DFT results

Formula  System  Method  Remark  ²H quadrupolar coupling constant (C_Q) [MHz]  η (EFG)
amorphous In-Zn-O with In:Zn = 1:5  H atom (neighbours Zn at 1.61 Å (which has 3 O), Zn at 1.68 Å (3 O), Zn at 2.13 Å (5 O); nearest O at 2.50 and 2.54 Å) at an O vacancy with one H 4.0 Å away (charge -1; as H on metal; the missing O was bonded to 4 Zn; the metals nearest to the vacant site are In at 1.9 Å, Zn at 2.0 Å, Zn at 2.0 Å, Zn at 2.0 Å and In at 3.2 Å)  r²SCAN  such values missed their lab check, which had only other elements; a learned potential made the glass; it may ionize in a larger cell; metals trap two of the electrons, and in HSE06 such forms are almost never as stable as charge +1  0.088  0.28